First-principles data

optB88-vdW gives a 2D sheet of aluminium monosulfide a min. optical phonon freq. at Γ (imag. as negative) of 84.98 1/cm.

GGA-PBEsol predicts that ordered Cd₀.₇₅Hg₀.₂₅Se [No. 8] has a mass per unit volume of 6.265 g/cm3, a mean nearest-neighbor separation of 2.633 angstrom, a cell parameter a of 15.92 angstrom, a cell parameter along the b axis of 4.316 angstrom, a unit-cell parameter c of 7.452 angstrom and a lattice parameter β (conventional cell) of 117.9 °.